Simulation summary

compound	functional	distance to the nearest Ru atom (at the easiest hop's saddle) [Å]	height above the clean surface's outermost atom (at the easiest hop's saddle) [Å]	Bader charge (at the easiest hop's saddle) [e]	magnitude of its Hirshfeld spin moment (at the easiest hop's saddle) [μB]
bismuth adatom on ruthenium (0001)	r2SCAN+rVV10	2.66	2.25	0.23	0.00